First-principles data

At the r2SCAN+rVV10 level, a 5-layer stack of WS2 in AbA BcB AbA BcB CbC stacking (site letters run upward through the stack, cations lowercase and anions uppercase) (remark: not checked against measurements) shows an EC − E_vac,top at 0.53 of the Γ→K path of -4.089 eV, a CBM weight on layer 1 from the bottom of 9 %, a CBM weight on layer 2 from the bottom of 20 %, a CBM weight on layer 3 from the bottom of 37 %, a CBM weight on layer 4 from the bottom of 24 % and a CBM weight on layer 5 from the bottom of 9 %.
At the rev-vdW-DF2 with spin-orbit coupling level, AbA BaB AbA BaB AbA-stacked 5-layer WSe2 (site letters run upward through the stack, cations lowercase and anions uppercase) (remark: not checked against measurements) shows an EC − E_vac,top at 0.53 of the Γ→K path of -4.090 eV, a CBM weight on layer 1 from the bottom of 7 %, a CBM weight on layer 2 from the bottom of 31 %, a CBM weight on layer 3 from the bottom of 23 %, a CBM weight on layer 4 from the bottom of 31 % and a CBM weight on layer 5 from the bottom of 7 %.